DLPNO-CCSD(T)/CBS//B3LYP-D4 plus ωB97M-V/SMD solvation predicts that the aqueous cleavage of the Si-N bond of SiCl(OH)2-NHSiH3 (a cluster model of nitride with leftover Cl) by F⁻ (3 further explicit waters, etchant at 1 mol/L, associative path) (remark: this method missed its lab check) has a relative free energy ΔG of the adduct IM1 at 25 °C (separated reactants taken as zero) of -15.7 kJ mol⁻¹, a Gibbs free energy change from the isolated reactants to the second transition state (hydrogen transfer) at 25 °C of 64.5 kJ mol⁻¹, a G(INT2, adduct) − G(separated reactants) at 25 °C of 56.7 kJ mol⁻¹ and a Gibbs free energy of TS3 (Si-N bond cleavage) relative to the separated reactants at 25 °C of 69.3 kJ mol⁻¹.